First-principles data

Compound  Method  Remark  Eth (thermochemical, 0 K) [eV]
gas-phase ion-pair formation e⁻ + SiCl3(OtBu) → SiCl3⁻ + OtBu⁺ (rearranged) + e⁻  PBE0-D3(BJ)//ωB97X-D3(BJ)  not checked against measurements  7.93
the gas-phase dissociative ionization e⁻ + InHI2 → InI2 + H⁺ + 2 e⁻  PBE0-D3(BJ)//ωB97X-D3(BJ)  not checked against measurements  16.18